DFT results

1. Co₂NiCu₃ (P3m1, no. 156): r²SCAN transverse speed of sound in a polycrystal 2.788 km/s, elastic Debye temperature 416.9 K
2. Ba₆Sn₃AlIn₂ (Cm, no. 8): PET-OMat-S (machine-learned potential) transverse speed of sound in a polycrystal 1.255 km/s, elastic Debye temperature 116.6 K
3. Sc₁₀FeRu (P1̄, no. 2): r²SCAN transverse speed of sound in a polycrystal 3.085 km/s, elastic Debye temperature 365.1 K
4. NbVNi₁₂In₂ (I4/mmm, no. 139): MACE-MPA-0 (machine-learned potential) transverse speed of sound in a polycrystal 3.084 km/s, elastic Debye temperature 442.2 K
5. CoRu3Ni2Ga6 (I4mm): PET-OMat-S (machine-learned potential) transverse speed of sound in a polycrystal 2.726 km/s, elastic Debye temperature 385.1 K
6. Zr₂TeSe (Amm2, no. 38): HSE06 transverse speed of sound in a polycrystal 3.076 km/s, elastic Debye temperature 364.6 K
7. Ba2NiPtGe6 (Amm2): MACE-MPA-0 (machine-learned potential) transverse speed of sound in a polycrystal 2.214 km/s, elastic Debye temperature 263.8 K
8. Mg2Cd2HgSeTe4 (Cm): r²SCAN transverse speed of sound in a polycrystal 1.622 km/s, elastic Debye temperature 168.6 K
9. LaY₅Ni₄Au₄ (P1, no. 1): MACE-MPA-0 (machine-learned potential) transverse speed of sound in a polycrystal 1.714 km/s, elastic Debye temperature 204.9 K
10. RhTaO₄ (P2/c, no. 13): PBEsol transverse speed of sound in a polycrystal 3.038 km/s, elastic Debye temperature 458.4 K
11. Ca₃Cd₄ (Immm, no. 71): HSE06 transverse speed of sound in a polycrystal 1.980 km/s, elastic Debye temperature 213.1 K
12. Eu₂Ir₃Pt (R3̄m, no. 166): MACE-MPA-0 (machine-learned potential) transverse speed of sound in a polycrystal 1.957 km/s, elastic Debye temperature 245.4 K
13. FePt₂Au₃ (Cm, no. 8): EAM (force field) transverse speed of sound in a polycrystal 1.523 km/s, elastic Debye temperature 207.2 K
14. AgZnCdAlS₄ (I4̄, no. 82): PET-OMat-S (machine-learned potential) transverse speed of sound in a polycrystal 2.388 km/s, elastic Debye temperature 283.4 K
15. Fe5CoPdPt3 (Pmm2): EAM (force field) transverse speed of sound in a polycrystal 1.898 km/s, elastic Debye temperature 274.4 K
16. FrAgSnCl₅F (P1, no. 1): PET-MAD-S 1.6+D3(BJ) (machine-learned potential) (remark: doubtful: it relaxed to a cell whose proportions differ from the given one's by over 8%) transverse speed of sound in a polycrystal 1.253 km/s, elastic Debye temperature 136.6 K
17. BaSrCa₂Sb₂O (Imm2, no. 44): MACE-MPA-0 (machine-learned potential) transverse speed of sound in a polycrystal 2.254 km/s, elastic Debye temperature 239.7 K
18. Zr₆SeS₃ (Amm2, no. 38): PBEsol transverse speed of sound in a polycrystal 3.128 km/s, elastic Debye temperature 386.3 K
19. MgZn₄Cd₃S₂Se₂Te₄ (P1, no. 1): MACE-MPA-0+D3(BJ) (machine-learned potential) transverse speed of sound in a polycrystal 1.828 km/s, elastic Debye temperature 203.4 K
20. Ti₂GaSnGe₂ (P1, no. 1): MACE-MPA-0 (machine-learned potential) transverse speed of sound in a polycrystal 3.247 km/s, elastic Debye temperature 415.6 K
21. Sr₂CaYMg₈Pt₄ (Cm, no. 8): PET-OMat-S (machine-learned potential) transverse speed of sound in a polycrystal 1.988 km/s, elastic Debye temperature 230.2 K
22. Co3NiB4 (Cm): MACE-MPA-0 (machine-learned potential) transverse speed of sound in a polycrystal 3.946 km/s, elastic Debye temperature 659.8 K
23. Ca₃ZnCd₃ (Imm2, no. 44): r²SCAN transverse speed of sound in a polycrystal 1.954 km/s, elastic Debye temperature 216.2 K
24. Cd2Zn2Te3S (Cm): PET-MAD-S 1.6+D3(BJ) (machine-learned potential) transverse speed of sound in a polycrystal 1.785 km/s, elastic Debye temperature 194.7 K
25. AgCuGa₂TeSe₃ (P1, no. 1): PBEsol transverse speed of sound in a polycrystal 2.004 km/s, elastic Debye temperature 231.5 K
26. La₄SnPb₃O₄ (I4mm, no. 107): SevenNet-0 (machine-learned potential) transverse speed of sound in a polycrystal 1.409 km/s, elastic Debye temperature 161.9 K
27. Ba4Sr3MgSi4 (Pm): MACE-MPA-0 (machine-learned potential) transverse speed of sound in a polycrystal 2.026 km/s, elastic Debye temperature 208.6 K
28. Ru₆CuRhAl₁₆ (C2/m, no. 12): MACE-MPA-0 (machine-learned potential) transverse speed of sound in a polycrystal 3.542 km/s, elastic Debye temperature 490.1 K
29. Rb₂TiBrCl₅ (I4mm, no. 107): PET-OMat-S+D3(BJ) (machine-learned potential) transverse speed of sound in a polycrystal 1.523 km/s, elastic Debye temperature 166.3 K
30. CdHg₄S₂Se₃ (Cm, no. 8): Stillinger-Weber (force field) transverse speed of sound in a polycrystal 1.758 km/s, elastic Debye temperature 195.8 K
31. Hg₂Zn₄S₂TeSe₃ (Cm, no. 8): MACE-MPA-0 (machine-learned potential) transverse speed of sound in a polycrystal 1.748 km/s, elastic Debye temperature 197.9 K
32. Ti₂TaSi₅Ge (P1, no. 1): r²SCAN transverse speed of sound in a polycrystal 4.710 km/s, elastic Debye temperature 634.1 K